First-principles data

one Sb atom on free-standing graphene with a divacancy (where it lands, in a periodic sheet of 70 atoms) was studied in r2SCAN+rVV10, where its vacuum level on the atom's side minus Fermi level equals 4.53 eV.
The reaction Ru(PhEt)(Et-chd) → Ru(PhEt)* + Et-chd (Ru(PhEt)(Et-chd) = (1-ethyl-1,4-cyclohexadiene)(ethylbenzene)ruthenium) at a full inhibitor layer of (dimethylamino)trimethylsilane (bound by SiMe3(NMe2) + H* → SiC3H9* + C2H7N; 2.8 per nm²) on amorphous SiO2 with 4.1 OH per nm² (1.45 nm² cell, gas at 10 Pa) was studied in transition-state theory on HSE06-D3(BJ)//r2SCAN+rVV10 (remark: not checked against measurements; a higher saddle may lie on the way; crowded by its periodic images; from a constrained structure, not a true saddle; one patch of a glass that a learned potential made; other bonds change too; the constraint may raise the top; the slab has a lower form; the top is only rough; with estimated vibrations), where its log10 of the net rate per site in s⁻¹ at 150 °C, for this reaction in the absence of competing ones equals -41.5, its log10 of the net rate per site in s⁻¹ at 250 °C, for this reaction in the absence of competing ones equals -34.0 and its log10 of the net rate per site in s⁻¹ at 350 °C, for this reaction in the absence of competing ones equals -28.9.
the gas-phase dissociative ionization e⁻ + V(OiPr) → V + OiPr⁺ (rearranged) + 2 e⁻ was studied in CCSD(T)//ωB97X-D3(BJ) (remark: not checked against measurements; a ground state's spin is unsure), where its minimum energy thermochemically required for the reaction at 0 K equals 9.66 eV.
A Rh dopant on a Zr site (RhZr) in monoclinic O2Zr (net magnetization 1 μB (q = -4), 0 μB (q = -5), metastable geometry for q = -4) was studied in DD-r2SCAN (remark: one charge is never the lowest (negative U); it has rearranged away from the named sites; a lower electronic state was found; one vibration describes it poorly; the host also self-traps holes; such values missed their lab check), where its FWHM at 0 K of the luminescence from hole capture by a centre of charge -5 equals 0.39 eV.
A W dopant on a Ru site (WRu) in RuSi in Pm-3m was studied in RPBE (remark: not checked against measurements), where its formation energy relative to the most stable W site in the extreme Ru-rich limit, where a native defect has zero formation energy equals 0.00 eV, its formation energy relative to the most stable W site in the extreme Si-rich limit, where a native defect has zero formation energy equals 0.00 eV and its relative formation energy of W (most stable site = 0) at chemical potentials midway between the two limits equals 0.00 eV.
the reaction Mo(NH2)F3* → Mo(NH2)F2* + F* on Mo/N-terminated β-Mo2N(001) was studied in harmonic transition-state theory on optB88-vdW//rev-vdW-DF2 (remark: the same calculation in rev-vdW-DF2 missed its lab check on barriers; an earlier saddle may be higher), where its log₁₀ of the forward rate constant kf (s⁻¹) at 200 °C equals 3.8, its log₁₀ of the forward rate constant kf (s⁻¹) at 300 °C equals 5.5, its log₁₀ of the forward rate constant kf (s⁻¹) at 400 °C equals 6.7 and its log10 of the backward rate constant in site⁻¹ s⁻¹ at 300 °C and unit coverages equals 8.3.
Within r2SCAN+rVV10, the band of the bend of OH bonded to two Al (the 3rd highest in wavenumber of 3 such; one mode per cell) at the reacting site before the step O-H* + MoCl5 → O-MoCl4* + HCl on hydroxylated (0001) surface of α-Al2O3 at a bridging OH coverage of 15.3 nm⁻² (cell area 1.4 nm²) (remark: not checked against measurements; less sure, as it couples to atoms that were held) is found to have an out-of-plane IR intensity per cell of 3.4 km/mol.
An O atom (bonded to 1 In, 1 Ga and 1 Zn; 2.48 Å from the defect) at an O vacancy holding one H (charge -1; as H on metal; the missing O was bonded to 1 In, 1 Ga and 2 Zn; nearest metals Ga at 1.9 Å, Zn at 2.0 Å, In at 2.2 Å, Zn at 2.7 Å and Ga at 3.5 Å) in low-density a-InGaZnO4 model with ρ = 5.53 g·cm⁻³ was studied in LAK on r2SCAN geometries (remark: such values missed their lab check; a learned potential made the glass; it may ionize in a larger cell; metals trap two of the electrons, and in HSE06 such forms are almost never as stable as charge +1), where its ¹⁷O QCC (C_Q) equals -3.81 MHz.
HCOOH adsorbed on the clean, buckled-dimer Si(100)-p(2×2) surface (coverage 0.85 per nm², reacted: split into CHO2 (on Si) and H (on Si), 1 O-H bond opened) was studied in r2SCAN+rVV10 (remark: this method missed its lab check; other products may be lower), where its ΔE_ads, reactive, from the gas phase (exothermic < 0) equals -2.70 eV.
the fourth transition state in the aqueous cleavage of the Al-O bond of Al(OH)2(H2O)-OSi(OH)3 (a cluster model of a silicate of Al) by H2O2 (keeping its O-O bond) (3 further explicit waters, etchant at 1 mol/L, a path on which the metal first binds the new group; at this point: Al-O breaks) was studied in B3LYP-D4/C-PCM, where its Al–O distance to the leaving group equals 2.600 Å and its magnitude of the imaginary wavenumber equals 81 cm^-1.
Within optB88-vdW//r2SCAN+rVV10, the reaction Ru(dmbd)(CO)3 → Ru(CO)3* + dmbd* (Ru(dmbd)(CO)3 = tricarbonyl(2,3-dimethylbutadiene)ruthenium) at a full inhibitor layer of ethanol (bound by EtOH → C2H5O* + ½ H2; 4.7 per nm²), less one molecule per cell, on bare Cu(111) (1.48 nm² cell) (remark: not checked against measurements; from a constrained structure, not a true saddle; the inhibitors move aside, over an unknown barrier) is found to have a TS energy relative to separated reactants of -0.10 eV and a transition-state energy relative to the adsorbed state of 0.73 eV.
Within r2SCAN ΔSCF on r2SCAN+rVV10 geometries, a surface Ti atom (bonded to H and 8 Si, and to C and Pt of the adsorbate; level with the adsorbate-free surface's top heavy atom) beside reacted Pt(MeCp)Me3 (split into C3H9Pt (on Si and Ti) and C6H7 (on Ti)) on clean (001)-oriented C54 TiSi2 surface (coverage = 0.64/nm2) (remark: its lab check passed, but had no case like this; the thin slab distorts; the surface is metastable, as it has a lower form; other products may be lower) is found to have a Ti 2p3/2 chemical shift referenced to the substrate's own Ti 2p3/2 line of 0.59 eV, a Ti 2p3/2 CLS in the initial-state approximation, relative to the substrate peak of 0.94 eV and a core-hole screening contribution to the Ti 2p3/2 BE shift relative to the substrate signal of -0.35 eV.
B3Cr5 in I4/mcm (geometry optimized at the r²SCAN level) was studied in HSE06 + Boltzmann transport with a constant mean free path (remark: the same calculation in r2SCAN missed its lab check), where its ordinary Hall effect (OHE) coefficient in a weak a-axis magnetic field at 295 K (negative for electrons) equals -1.62 ×10⁻¹⁰ m³/C, its low-field ordinary Hall coeff. (295 K, B ∥ c, n-type negative) equals -2.69 ×10⁻¹⁰ m³/C and its ordinary RH at 295 K (low-field limit, directional average, negative if electron-like) equals -1.97 ×10⁻¹⁰ m³/C.
Within r2SCAN, Ir on Si's site in beta-Si3N4 in P63/m (net spin 0 μB at charge +1 and 1 μB at charge 0) is found to have a mass-weighted displacement ΔQ between charge states +1 and 0 of 1.75 amu^½ Å and a largest atomic displacement between the +1 and 0 charge states of 0.12 Å.
Within DD-PBE0 + transition-state theory with r2SCAN prefactors, V_O in a-In-Ga-O (In:Ga = 3:1) (180-atom supercell, sample 4) (remark: a learned potential made the glass; not checked against measurements; the highest saddle's energy is only estimated; corrected for the glass's own relaxation; a lower path may be missing) is found to have a lg(D / cm² s⁻¹) at 100 °C for q = +2 of -16.9, a lg(D / cm² s⁻¹) at 200 °C for q = +2 of -13.8, a lg(D / cm² s⁻¹) at 300 °C for q = +2 of -11.7 and a lg(D / cm² s⁻¹) at 400 °C for q = +2 of -10.3.
Within vdW-DF2, SiH2(NMe2)2 adsorbed on bare NiAl(110) (coverage 1.08 per nm², intact) is found to have a shortest bond from adsorbate Si to surface Ni of 2.37 Å.